Calculated properties

CaCo2Si2 [I4/mmm] was studied in DFT-r2SCAN, where its bulk modulus equals 120 GPa.
CaNiGe₂ [Cmcm] was studied in DFT-PBEsol, where its bulk modulus equals 86 GPa.
Within PET-OMAD-S (machine-learned potential), Pd₆InSb [P4/mmm] is found to have a bulk modulus of 166 GPa.
Pb3SSeTe [P3m1] was studied in MACE-MPA-0 (machine-learned potential), where its bulk modulus equals 43 GPa.
Within MACE-MPA-0 (machine-learned potential), Li₄ZnP₂ [R3̄m] is found to have a bulk modulus of 36 GPa.
Within DFT-PBEsol, Na₄NpO₅ [I4/m] is found to have a bulk modulus of 50 GPa.
Ti₂V₆SiGe₃ [C2] was studied in MACE-MPA-0 (machine-learned potential), where its bulk modulus equals 150 GPa.
Ba₂N₆BrF [Pm] was studied in PET-MAD-S 1.6 (machine-learned potential), where its bulk modulus equals 36 GPa.
Within PET-OMAD-S (machine-learned potential), CdAl₂Te₄ [P4̄2m] (at the lattice parameters of ZnAl₂Te₄) is found to have a bulk modulus of 42 GPa.
Cr₆InP [Pm3̄] was studied in DFT-r2SCAN (remark: doubtful), where its bulk modulus equals 200 GPa.
In₂Ga₂NSb₃ [R3̄m] was studied in DFT-PBEsol, where its bulk modulus equals 71 GPa.
Within PET-OMat-S (machine-learned potential), Na₂PbHfSe₄ [P2/m] is found to have a bulk modulus of 36 GPa.
Within DFT-PBEsol, Eu₂Ni₃ [P3̄m1] is found to have a bulk modulus of 39 GPa.
Ta2Co2SiGe [Pm] was studied in MACE-MPA-0 (machine-learned potential), where its bulk modulus equals 131 GPa.
Within DFT-PBEsol, Ga₃AsBi₂ [P4/mmm] is found to have a bulk modulus of 59 GPa.
Within PET-OMat-S (machine-learned potential), FeCo₃Si₂ [Cm] (Cm ordering, 38% unlike pairs) is found to have a bulk modulus of 200 GPa.